- WO₂I₂·H₂O in Pmn2₁, #31: r2SCAN+rVV10 net moment 0.00 μB per atom
- Au₃TlBi₂ in P-6m2, #187: DFT (r2SCAN) net moment 0.00 μB per atom
- Rb₂Te (dirubidium telluride) in P6₃/mmc, #194: r2SCAN+rVV10 net moment 0.00 μB per atom
- ZrCoAs in F-43m: DFT (r2SCAN) net moment 0.00 μB per atom
- Cu₂TiS₄ in P-3m1, #164: DFT (r2SCAN) (remark: the magnetic order is undecided) net moment 0.08 μB per atom
- LiLa₃Bi₅ in P6₃/mcm, #193: DFT (LDA) net moment 0.00 μB per atom
- CsK₂Cu₃As₂ in R-3m, #166: r2SCAN+rVV10 net moment 0.00 μB per atom
- LiAsTe₂ in C2/c, #15: r2SCAN+rVV10 net moment 0.00 μB per atom
- YNiSi in P-6m2: DFT-PBEsol net moment 0.00 μB per atom
- CaMn₂Bi₂ in P2₁/m, #11: DFT (r2SCAN) net moment 0.00 μB per atom
- MgTi₂B₂O₂ in R-3m, #166: DFT (r2SCAN) net moment 0.00 μB per atom
- SrS5O16 in P1: r2SCAN+rVV10 net moment 0.00 μB per atom
- ZnGeAs₂ (zinc germanium diarsenide) in P-4m2, #115: hybrid DFT (HSE06) net moment 0.00 μB per atom
- CaYAl₂Si₂ in P-6m2, #187: DFT (r2SCAN) net moment 0.00 μB per atom
- SrPb(TeO₃)₂ in P1, #1: DFT (r2SCAN) net moment 0.00 μB per atom
- In3ICl2 in P21/m: r2SCAN+rVV10 net moment 0.00 μB per atom